Calculated properties

With GGA-PBEsol, we obtain for Al5Ga (space group Cmmm) an average DOS within approximately ±0.2 eV of the Fermi level of 0.415 states/eV per atom.
With LDA, we obtain for YAlGe (space group P-6m2) an average DOS within approximately ±0.2 eV of the Fermi level of 0.162 states/eV per atom and a ⟨vF⟩ of 4.485 10⁵ m/s.
With GGA-PBEsol, we obtain for Au3Ga2B (space group Pmm2) an average DOS within approximately ±0.2 eV of the Fermi level of 0.309 states/eV per atom, a direction-averaged Drude plasma frequency of 5.954 eV and a directionally averaged resistivity–mean free path product of 12.75 10⁻¹⁶ Ω m².
With optB88-vdW, we obtain for La2ZnCd (space group Pmm2) (at the lattice parameters of La2ZnIn) an average DOS within approximately ±0.2 eV of the Fermi level of 1.096 states/eV per atom and a ⟨vF⟩ of 2.812 10⁵ m/s.
Calculations on Ca2RhCuGa (space group Imm2) (under 1 GPa pressure) with r2SCAN+SOC yield an average DOS within approximately ±0.2 eV of the Fermi level of 0.472 states/eV per atom.
Calculations on CuSn3O4 (space group Pmm2) with r²SCAN yield an average DOS within approximately ±0.2 eV of the Fermi level of 0.213 states/eV per atom.
With GGA-PBEsol, we obtain for In5N4P (space group R3m) (-1.5% [0001] uniaxial strain) an average DOS within approximately ±0.2 eV of the Fermi level of 0.065 states/eV per atom, a strain energy Es of 2.160 meV atom⁻¹ and a uniaxial stress σ (positive in tension) of -2.606 GPa.
With HSE06, we obtain for Er3InN (space group Pm-3m) an average DOS within approximately ±0.2 eV of the Fermi level of 0.339 states/eV per atom, a spin polarisation of the electronic states near the Fermi level of -1.71 % and a largest local magnetic moment (spin contribution) of 3.014 Bohr magnetons.
With r²SCAN, we obtain for La3Ga2 (space group I4/mmm) an average DOS within approximately ±0.2 eV of the Fermi level of 1.079 states/eV per atom.
Calculations on Cu3Au-type Pt3In with r²SCAN yield an average DOS within approximately ±0.2 eV of the Fermi level of 0.716 states/eV per atom and a ⟨vF⟩ of 4.212 10⁵ m/s.
With r2SCAN+rVV10, we obtain for Ti3Ir2CoAl3 (space group P-62m) an average DOS within approximately ±0.2 eV of the Fermi level of 0.425 states/eV per atom, a spin polarisation of the electronic states near the Fermi level of 13.28 % and a largest local magnetic moment (spin contribution) of 0.704 Bohr magnetons.
Calculations on CaPd2Au4 (space group I4/mmm) with WC yield an average DOS within approximately ±0.2 eV of the Fermi level of 0.370 states/eV per atom.
With LDA, we obtain for BaMg3La2 (space group P4/mmm) (-3% [110] uniaxial strain) an average DOS within approximately ±0.2 eV of the Fermi level of 0.893 states/eV per atom, a strain energy Es of 4.303 meV atom⁻¹ and a uniaxial stress σ (positive in tension) of -1.385 GPa.
With HSE06, we obtain for W3Si4 (space group I4/mmm) (shear strain of +2.25% between the [110] and [001] directions) an average DOS within approximately ±0.2 eV of the Fermi level of 0.160 states/eV per atom, a strain energy Es of 5.103 meV atom⁻¹ and a shearing stress (τ) of 5.311 GPa.
Calculations on PtNi2Ga (space group I-4m2) with r²SCAN yield an average DOS within approximately ±0.2 eV of the Fermi level of 0.971 states/eV per atom, a ⟨vF⟩ of 2.632 10⁵ m/s, a spin polarisation of the electronic states near the Fermi level of -69.60 % and a largest local magnetic moment (spin contribution) of 0.601 Bohr magnetons.
With SOGGA, we obtain for Ge2Sn5C (space group Pmm2) an average DOS within approximately ±0.2 eV of the Fermi level of 0.228 states/eV per atom.